loss of one Cl atom from adsorbed MoOCl₂ to the Mo(321) surface, leaving MoOCl* and Cl*; harmonic transition-state theory on r2SCAN+rVV10//rev-vdW-DF2 (remark: the same calculation in rev-vdW-DF2 missed its lab check on barriers; no saddle, as the path falls straight to the products); log10 of the forward rate coefficient in s⁻¹ at 200 °C 13.0; log10 of the forward rate coefficient in s⁻¹ at 300 °C 12.9; log10 of the forward rate coefficient in s⁻¹ at 400 °C 12.9; log10 of the reverse reaction rate per site in s⁻¹ at unit coverages and 300 °C 6.5
surface step CH₂CH* + O* → C₂H₂* + OH* on the (0001) face of ruthenium; harmonic transition-state theory on rev-vdW-DF2 (remark: this method missed its lab check on barriers); log10 of the forward rate constant in site⁻¹ s⁻¹ at 200 °C and unit coverages -0.2; log10 of the forward rate constant in site⁻¹ s⁻¹ at 300 °C and unit coverages 2.2; log10 of the forward rate constant in site⁻¹ s⁻¹ at 400 °C and unit coverages 3.8; log10 of the reverse reaction rate per site in s⁻¹ at unit coverages and 300 °C 3.2
Cl–Si bond cleavage in adsorbed SiCl on Rh(111), leaving Cl* and Si*; harmonic transition-state theory on RPBE//rev-vdW-DF2; log10 of the forward rate coefficient in s⁻¹ at 200 °C 1.5; log10 of the forward rate coefficient in s⁻¹ at 300 °C 3.4; log10 of the forward rate coefficient in s⁻¹ at 400 °C 4.8; log10 of the reverse reaction rate per site in s⁻¹ at unit coverages and 300 °C 8.2
reaction IrO* → Ir* + O* on Ir(111) precovered with 7.8 O per nm², cell cross-section 1.03 nm^2; harmonic transition-state theory on r2SCAN+rVV10//rev-vdW-DF2 (remark: the same calculation in rev-vdW-DF2 missed its lab check on clean surfaces' barriers; may be too fast, as any rise to the separated fragments isn't counted); log10 of the forward rate coefficient in s⁻¹ at 200 °C -13.7; log10 of the forward rate coefficient in s⁻¹ at 300 °C -9.2; log10 of the forward rate coefficient in s⁻¹ at 400 °C -6.0